Simulation summary

Q: What does r2SCAN+SOC give for monoclinic Ti2MoSi2 (space group C2/m) (constrained to the Ti2MoAl2 lattice)?
A: The D(E) averaged from about 0.2 eV below to about 0.2 eV above EF is 0.952 states/eV per atom.

Q: What does HSE give for α-Cr2Zr?
A: The D(E) averaged from about 0.2 eV below to about 0.2 eV above EF is 0.450 states/eV per atom.

Task: estimate the SOGGA result for Ba2NiAgN (space group P4/mmm).
Answer: D(E) averaged from about 0.2 eV below to about 0.2 eV above EF 0.498 states/eV per atom

Q: What does HSE give for trigonal Ba2YS3 (space group P-3m1)?
A: The D(E) averaged from about 0.2 eV below to about 0.2 eV above EF is 0.276 states/eV per atom.